DFT results

amorphous germanium-arsenic-tellurium (27 at.% Ge, 5 at.% As and 68 at.% Te) by r2SCAN with HSE06's shift (remark: a learned potential made the glass; this method failed a lab check: Tauc gap, between like materials) → computed E_g (Tauc) 0.571 eV
amorphous Y16.4Mg13.7Hf11.5La2.7O36.8N19 by r2SCAN with HSE06's shift (remark: a learned potential made the glass) → computed E_g (Tauc) 3.53 eV, index of refraction (n) for 633 nm light 2.187
amorphous Al16.6Sr12.9Si10.9O59.6 by r2SCAN with HSE06's shift (remark: a learned potential made the glass) → computed E_g (Tauc) 5.83 eV, index of refraction (n) for 633 nm light 1.627
amorphous Hf43Al31Si26 oxide by r2SCAN with HSE06's shift (remark: a learned potential made the glass) → computed E_g (Tauc) 5.83 eV, index of refraction (n) for 633 nm light 1.808
amorphous B24.2Ca19.8O56 by r2SCAN with HSE06's shift (remark: a learned potential made the glass) → computed E_g (Tauc) 6.74 eV, index of refraction (n) for 633 nm light 1.649
amorphous Sn14.5Mg10.2In9Ga5.5O60.9 by r2SCAN with HSE06's shift (remark: a learned potential made the glass) → computed E_g (Tauc) 2.64 eV, index of refraction (n) for 633 nm light 1.972
amorphous La20.8Y13.2Sc6O60 by r2SCAN with HSE06's shift (remark: a learned potential made the glass) → computed E_g (Tauc) 5.13 eV, index of refraction (n) for 633 nm light 2.059
amorphous germanium-arsenic-selenium (40 at.% Ge, 17 at.% As and 43 at.% Se) by r2SCAN with HSE06's shift (remark: a learned potential made the glass; this method failed a lab check: Tauc gap, between like materials) → computed E_g (Tauc) 0.977 eV
amorphous Hf18.9Si9.6Mg7.1O64.3 by r2SCAN with HSE06's shift (remark: a learned potential made the glass) → computed E_g (Tauc) 5.81 eV, index of refraction (n) for 633 nm light 1.875
amorphous Ta40Zr36Hf24 oxide by r2SCAN with HSE06's shift (remark: a learned potential made the glass) → computed E_g (Tauc) 4.87 eV, index of refraction (n) for 633 nm light 2.118
amorphous Hf60Ta40 oxide by r2SCAN with HSE06's shift (remark: a learned potential made the glass) → computed E_g (Tauc) 4.95 eV, index of refraction (n) for 633 nm light 2.095
amorphous germanium-antimony-tellurium-sulfur (31 at.% Ge, 29 at.% Sb, 15 at.% Te and 25 at.% S) by r2SCAN with HSE06's shift (remark: a learned potential made the glass; this method failed a lab check: Tauc gap, between like materials) → computed E_g (Tauc) 0.417 eV
amorphous Si29.9Mg10.1Y2.1O27.2N30.7 by r2SCAN with HSE06's shift (remark: a learned potential made the glass) → computed E_g (Tauc) 4.98 eV, index of refraction (n) for 633 nm light 1.838
amorphous Hf12.3Zr11.3Si6Ba5.6O64.8 by r2SCAN with HSE06's shift (remark: a learned potential made the glass) → computed E_g (Tauc) 5.57 eV, index of refraction (n) for 633 nm light 1.938
amorphous germanium-antimony-tellurium (24 at.% Ge, 40 at.% Sb and 36 at.% Te) by r2SCAN with HSE06's shift (remark: a learned potential made the glass; this method failed a lab check: Tauc gap, between like materials) → computed E_g (Tauc) 0.216 eV
amorphous Zr29Al8.7O44.9N17.4 by r2SCAN with HSE06's shift (remark: a learned potential made the glass) → computed E_g (Tauc) 3.51 eV, index of refraction (n) for 633 nm light 2.314
amorphous Hf19.4Zr9.6Ta2.3Si1.6O67.1 by r2SCAN with HSE06's shift (remark: a learned potential made the glass) → computed E_g (Tauc) 5.17 eV, index of refraction (n) for 633 nm light 2.096
amorphous Hf26.2Si3Al1.7Te2.7O66.4 by r2SCAN with HSE06's shift (remark: a learned potential made the glass) → computed E_g (Tauc) 4.67 eV, index of refraction (n) for 633 nm light 2.043
amorphous Al56Hf44 oxynitride with 26% N by r2SCAN with HSE06's shift (remark: a learned potential made the glass) → computed E_g (Tauc) 4.25 eV, index of refraction (n) for 633 nm light 2.046
a-(HfO2)0.515(Al2O3)0.198(TiO2)0.287 by r2SCAN with HSE06's shift (remark: a learned potential made the glass) → computed E_g (Tauc) 4.35 eV, index of refraction (n) for 633 nm light 2.049
amorphous Si35.1Ca8.2O13N43.6 by r2SCAN with HSE06's shift (remark: a learned potential made the glass) → computed E_g (Tauc) 4.79 eV, index of refraction (n) for 633 nm light 1.936
amorphous Al22.6Hf12.2Ti2.2O62.9 by r2SCAN with HSE06's shift (remark: a learned potential made the glass) → computed E_g (Tauc) 4.23 eV, index of refraction (n) for 633 nm light 1.883
a-Al0.54Ba0.25Si0.16Sr0.05O1.187N0.162 by r2SCAN with HSE06's shift (remark: a learned potential made the glass) → computed E_g (Tauc) 4.95 eV, index of refraction (n) for 633 nm light 1.711
amorphous Ta14.8Al12.2Hf5.9O67.1 by r2SCAN with HSE06's shift (remark: a learned potential made the glass) → computed E_g (Tauc) 4.81 eV, index of refraction (n) for 633 nm light 1.986